Simulation summary

a-InGaZnO4 at a low density of 5.53 g/cm³, H atom (neighbours In at 1.81 Å (which has 4 O), Zn at 1.83 Å (4 O); nearest O at 2.47 and 2.67 Å) at an O vacancy holding two H (charge 0; as two H on metals; the missing O was bonded to 4 In; nearest metals In at 2.1 Å, In at 2.3 Å, In at 2.3 Å, In at 2.5 Å and Zn at 3.5 Å); r2SCAN meta-GGA (remark: such values missed their lab check, which had only other elements; a learned potential made the glass; the structure isn't a minimum in HSE06); nuclear quadrupole coupling constant C_Q of ²H: 0.064 MHz; asymmetry η_Q of the quadrupole coupling tensor: 0.12